Computed values

(110) Pm2Ag surface (P4/mmm)
functional: r²SCAN
electron work function: 2.96 eV

(114) NiZnAl4 surface (I4_1/amd), nonmagnetic calculation
functional: r²SCAN
surface energy γ: 1.41 J/m^2

ordered Sc0.25Al0.75N (I-42m)
functional: HSE
net magnetization: 0.00 μB per atom

Co (Fm-3m), (111) surface
functional: r²SCAN
electron work function: 5.10 eV
expt.: Co (fcc, Fm-3m): work function 5 eV

ordered ScSe0.75S0.25 (R-3m), spin-orbit: if heavy
functional: r²SCAN
α²F-weighted log-average phonon energy from r2SCAN, including any correction for SOC: 14.6 meV
clean-limit London penetration depth (r2SCAN, with any spin-orbit correction): 68 nm
clean-limit coherence length (r2SCAN, with any SOC correction): 125 nm
superconducting gap variation across the Fermi surface (r2SCAN, SOC-corrected where applicable): 58 %
λ × mean-squared phonon energy from r2SCAN (SOC correction included, if any): 198 meV²

(20-21) LaAg2Zn3 surface (P6/mmm)
functional: r²SCAN
surface energy γ: 1.09 J/m^2

Hf2SiAs3 (P-4m2)
functional: anisotropic Eliashberg theory in r²SCAN
T_c (anisotropic Eliashberg, r2SCAN): 0.8 K

ThTiO4 (I4_1/a)
functional: r²SCAN
formation energy per atom: -3.75 eV atom⁻¹

Mg3In2Se6 (R3)
functional: phonons at Γ and the response to a field (r²SCAN+rVV10)
relative permittivity ε_r (static, AMSET input): 8.5
effective polar phonon frequency in energy units: 26 meV

La2Sn2O7 (lanthanum stannate) (P-1), start: r²SCAN
functional: GW (G₀W₀@r²SCAN)
calculated energy band gap: 4.23 eV
expt.: La2Sn2O7 (cubic, Fd-3m): optical gap 3.93 eV (hydrothermal powder, 13 nm crystallites, from absorption edge, UV-vis diffuse reflectance)

Cs8KAu4 (I4/m)
functional: r²SCAN
formation energy per atom: -0.21 eV atom⁻¹

Pb3Zn3WO6(PO4)2 (P321)
functional: r²SCANh
ε(0): 21.2